Compound & Space group & System & Method & Remark & Result \\
\hline
amorphous Ga-Zn oxide (Ga:Zn = 1:1) & - & Ga atom (bonded to 4 O; 2.50 Å from the defect) at interstitial H (charge +1; as a hydroxyl; nearest metals Ga at 2.4 Å, Ga at 2.5 Å, Ga at 2.5 Å, Zn at 2.6 Å and Zn at 2.7 Å) & r2SCAN & not checked against measurements; a learned potential made the glass; without the cell's charged background, about 0.2 eV higher per unit of positive charge; with the core hole its sign may differ & Ga 1s binding energy shift without final-state effects, relative to the Ga average in the defect-free film 0.40 eV; initial-state contribution to the Ga 1s binding energy shift, referenced to the same atom with no defect present 0.61 eV \\
otherwise clean Si0.5Ge0.5(001)-2×1, strained to the lattice of Si (−2.0%) & - & reaction BH2* → BH* + H* (decomposition of an adsorbed fragment; the group's H moves to a surface Si atom that is three or more bonds from its site, and its B atom bonds to a surface Si atom that is two bonds from its site) at the two atoms of one dimer (Si-BH2 and Si-H), 2.36 nm² cell & rev-vdW-DF2//r2SCAN+rVV10 & r2SCAN+rVV10 missed its lab check on barriers; a state with two lone dangling bonds may have a lower, spin-polarized form; one random arrangement of the alloy; the surface rearranged as it relaxed & activation energy E$_a$ 2.07 eV; reverse barrier 2.03 eV \\
amorphous Si$_{28}$B$_{24}$N$_{54}$C$_8$H$_{10}$ cell representing SiBCN with 8 at.% H & - & reaction B-N + H2 → B-H + H-N of one molecule with one B-N bond, scission of a representative 1.49 Å B–N bond, attacked B attached to 2 N and 1 C, leaving-group N to 1 B and 2 Si at 104° and 129° relative to the scissile bond & rev-vdW-DF2 on r2SCAN+rVV10 geometries & not checked against measurements; the glass is a bond-switching model; this glass's gap and easiest reactions may be those of defects & E(pre-reaction complex) − E(empty glass) − E(free molecule) -0.19 eV \\
bare Ru(0001) & - & (cyclopentadienyl)tris(dimethylamido)hafnium adsorbed on a full inhibitor layer of HCOOH (bound by HCOOH → CHO2* + ½ H2; 7.6 per nm²), 1.57 nm² cell, gas at 10 Pa & transition-state theory on r2SCAN+rVV10 & not checked against measurements; with estimated vibrations & base-10 logarithm of the equilibrium fractional coverage of the intact adsorbate at 250 °C, without reactions -5.3 \\
α-cristobalite SiO$_2$(101) slab terminated by 4.9 single Si–OH groups per nm² of surface & - & etch step (*O)3SiBr + HCl(g) → (*O)3SiCl + HBr(g) (HCl replacing Br), periodic slab with a lateral area of 1.63 nm² & r2SCAN+rVV10 & - & newly formed Si–Cl bond distance in the product state 2.04 Å \\
(10$\bar{1}$4) facet of CoCl$_2$ & - & reaction Co* + 2 Cl* + 2 CH3CN(g) → Co vacancy + CoCl2(CH3CN)2(g) at a top Co atom (originally bonded to 5 Cl), lateral cell area of 1.49 nm² & rev-vdW-DF2//r2SCAN+rVV10 & not checked against measurements & total reaction energy per atom removed 0.34 eV \\
gas-phase reaction GeH3(vinyl) → GeH2 + C2H4 & - & - & transition-state theory on ωB97M-V//PBE0-D3(BJ) & not checked against measurements & log10 of the first-order rate coefficient at the high-pressure limit, in s⁻¹, at 200 °C -13.1; log10 of the first-order rate coefficient at the high-pressure limit, in s⁻¹, at 300 °C -8.4; log10 of the first-order rate coefficient at the high-pressure limit, in s⁻¹, at 400 °C -5.1 \\
wurtzite-type AlN with boron substituted on 12.5% and lanthanum on 12.5% of the cation sites & - & cell and ions relaxed to zero stress, single Al$_{36}$B$_6$La$_6$N$_{48}$ SQS cell & r2SCAN+rVV10 & - & volumetric mass density 3.925 g/cc; effective polar-mode frequency perpendicular to the c-axis 486 1/cm; effective polar-mode frequency along the c-axis 483 1/cm \\
the gas-phase ion-pair formation e⁻ + BH2(NH3) → BH(NH3)⁺ + H⁻ + e⁻ & - & - & ωB97M-V//ωB97X-D3(BJ) & not checked against measurements & thermochemical onset at 0 K 9.56 eV \\
amorphous HfO$_2$ layer contacted on both sides by W(110) & - & O atom (bonded to 2 Hf at 2.03 to 2.16 Å and 2 W at 2.17 Å; 1.6 Å into the amorphous HfO2 from the electrode's outer plane) in a stack & r2SCAN ΔSCF & atoms' shifts narrowly missed their lab check; one small model of the interface; the stack has a lower, rebuilt form; the oxide's binding energies are probably too high & E$_B$(O 1s) relative to E$_F$, calibrated to one measured peak 530.89 eV \\
NiAl & Pm-3m & free-standing 1.29 nm thick (100) film, 9 atomic layers, both faces Al-terminated, with 6.1 Cl atoms/nm² adsorbed in an ordered layer on the top face & r2SCAN & not checked against measurements & energy of adsorption per chlorine atom from 1/2 Cl$_2$, negative when bound, neglecting zero-point vibrations -2.84 eV \\
gas-phase reaction InH2(OiPr) → InH + iPrOH & - & - & ωB97M(2)//PBE0-D3(BJ) & not checked against measurements & enthalpy change of the reaction at 298 K 44.7 kJ mol⁻¹ \\
gas-phase reaction CH2CHCHCH2 → CH2CCCH2 + H2 & - & - & ωB97M(2)//PBE0-D3(BJ) & the same calculation in ωB97M-V missed its lab check on main-group barriers & ΔH‡_298 (single step) 492.5 kJ mol⁻¹ \\
Chevrel phase InMo$_6$Se$_8$ & - & DFT-r2SCAN optimised crystal structure & r2SCAN & - & average carrier speed at the Fermi level 1.74 ×10⁵ m/s \\
Te-doped monoclinic HfO$_2$ (P21/c) with 6.25% of cation sites substituted & - & cell and ions relaxed to zero stress, single Hf$_{30}$Te$_2$O$_{64}$ SQS cell & r2SCAN & not checked against measurements & energy relative to the polar orthorhombic Pca2_1 phase -63.1 meV per formula unit \\
aqueous species Ir(OH)$_5$(H$_2$O)²⁻ & - & octahedral, spin multiplicity 1 & ωB97M-V/SMD//B3LYP-D4 with no outer waters & - & E(HOMO) -7.245 eV; orbital energy of the possibly diffuse LUMO 0.900 eV; gas-to-solution transfer energy (continuum solvent model) -991.7 kJ mol⁻¹; μ (center-of-mass origin) 6.87 D \\
(10$\bar{1}$0) 180° domain boundary of R3c LiTaO$_3$ & - & X wall, -3% biaxial strain perpendicular to the polar axis & PBEsol & - & domain wall width 2ξ from a tanh fit 1.8 Å \\
Cu & Fm$\bar{3}$m, no. 225 & F_Cu-O_i pair, 108-atom host supercell & RPBE on rescaled r2SCAN geometries & not checked against measurements; the interaction reaches far, so further shells and periodic images may matter; only an order of magnitude, with no vibrational entropy & base-10 logarithm of the mass-action constant for pair formation at 100 °C (dilute solution, concentrations per host atom) 7.9; base-10 logarithm of the mass-action constant for pair formation at 400 °C (dilute solution, concentrations per host atom) 4.1 \\
La$_2$Ir$_3$Ge$_5$ & Ibam, no. 72 & geometry optimized at the r²SCAN level, axis convention c < a < b & LAK & - & G/A (ballistic) across (111) 0.229 ×10¹⁵ S/m² \\
gas-phase reaction CH3CHNH → CH2CHNH + H & - & - & CCSD(T)//PBE0-D3(BJ) & not checked against measurements & molar reaction enthalpy at 298 K 384.1 kJ mol⁻¹ \\
Hf$_2$CuGe$_4$ & Cmcm, no. 63 & geometry optimized at the r²SCAN level, axis convention c < a < b & r2SCAN & - & ρ₀λ product along a (constant mean free path approximation) 16.7 ×10⁻¹⁶ Ω m²; ρ₀λ product along b (constant mean free path approximation) 46.7 ×10⁻¹⁶ Ω m²; ρ₀λ product along c (constant mean free path approximation) 19.1 ×10⁻¹⁶ Ω m²; ρλ product (constant mean free path, from the direction-averaged conductivity) 22.4 ×10⁻¹⁶ Ω m² \\
[Bi(C$_2$O$_4$)(H$_2$O)$_6$]⁺(aq) & - & square antiprismatic, singlet, ligand bound by 2 carboxyl O; ligand, in any protonation state: oxalate & ωB97M-V/SMD//B3LYP-D4 with no outer waters & - & minimum WBI of the Bi–O bonds to the ligand's carboxyl donor atoms 0.34; highest Bi–O(carboxyl) Wiberg bond order 0.37; smallest Bi–O(water) Wiberg bond index (WBI) 0.14; WBI_max(Bi–OH₂) 0.24 \\
interstitial H near the Si(001)/Si$_3$N$_4$ interface & - & host a-Si$_3$N$_4$, depth from interface 2: 4.3 Å, bonded neighbors: 1 N at q = +1, 1 Si at q = -1 & r2SCAN & one site in one model; shallow levels aren't counted & most stable defect charge state with the Fermi energy at the top of the silicon valence band 1 e; stable charge state at the Si CBM -1 e \\
glassy phosphosilicate network of composition Si$_{32}$P$_4$O$_{74}$ with 0.125 P atoms per Si & - & reaction P-O + NH3 → P-NH2 + H-O of one molecule with one P-O bond, single representative site, bond length 1.57 Å, bond angle 134° at the leaving O, nearest neighbors 4 O for the attacked P and 1 P and 1 Si for the leaving O & PBE0-D3(BJ) on r2SCAN+rVV10 geometries & the same calculation in r2SCAN+rVV10 missed its lab check on reaction energies; the glass is a bond-switching model; other bonds change too & reaction energy relative to the gas-phase molecule and the pristine glass (negative = exothermic) 0.25 eV \\